Calculated properties

As3 Ga1 In2 (I4̄m2), +1.5% isotropic strain within the (001) plane
functional: PET-OMAD-S (machine-learned potential)
strain energy per atom: 2.534 meV atom⁻¹
mean in-plane stress (negative in compression): 0.995 GPa

ordered Mo₀.₇₅W₀.₂₅Si₂ (Immm), +1% isotropic strain within the (010) plane
functional: CHGNet 0.3.0 (machine-learned potential)
strain energy per atom: 1.335 meV atom⁻¹
mean in-plane stress (negative in compression): 1.669 GPa

Al2 Fe1 O6 Ru1 (R3), +1.5% isotropic strain within the (0001) plane
functional: PET-OMat-S (machine-learned potential)
strain energy per atom: 5.186 meV atom⁻¹
mean in-plane stress (negative in compression): 5.532 GPa

Mo4FeCoB4 (P4/m), +2% biaxial strain in the (110) plane
functional: MACE-MPA-0 (machine-learned potential)
strain energy per atom: 13.76 meV atom⁻¹
mean in-plane stress (negative in compression): 10.30 GPa

Ba2 O6 Pb1 Ti1 (Amm2), under biaxial strain of +1.5% in the (001) plane, other dimensions fixed
functional: DFT (r2SCAN)
strain energy per atom: 5.496 meV atom⁻¹
mean in-plane stress (negative in compression): 4.284 GPa

6H-ZnSe (P6₃mc), +3% [11̄00] uniaxial strain
functional: Stillinger-Weber (force field)
strain energy per atom: 4.912 meV atom⁻¹
uniaxial stress (+ tensile, − compressive): 2.408 GPa

W2MoGe3Si3 (Cm), +0.75% biaxial strain in the (001) plane
functional: SevenNet-l3i5 (machine-learned potential)
strain energy per atom: 1.757 meV atom⁻¹
mean in-plane stress (negative in compression): 2.547 GPa

InGaAl2O6 (R3), +0.8% biaxial strain in the (0001) plane
functional: PET-OMat-S (machine-learned potential)
strain energy per atom: 1.768 meV atom⁻¹
mean in-plane stress (negative in compression): 3.460 GPa

WSnSe4 (P-6m2), +2.4% biaxial strain in the (0001) plane
functional: DFT-LDA
remark: doubtful
strain energy per atom: 10.02 meV atom⁻¹

BaSrTi2O6 (P4/mmm), +3.6% biaxial strain in the (110) plane
functional: rigid-ion Morse (force field)
strain energy per atom: 20.33 meV atom⁻¹
mean in-plane stress (negative in compression): 6.918 GPa

Cu2 Ga1 In1 O4 (P3̄m1), under biaxial strain of +2.4% in the (0001) plane, other dimensions fixed
functional: MACE-MPA-0+D3(BJ) (machine-learned potential)
strain energy per atom: 11.55 meV atom⁻¹
mean in-plane stress (negative in compression): 5.864 GPa

anatase TiO₂, -1.6% isotropic strain within the (100) plane
functional: GFN1-xTB (tight binding)
strain energy per atom: 2.160 meV atom⁻¹
mean in-plane stress (negative in compression): -2.311 GPa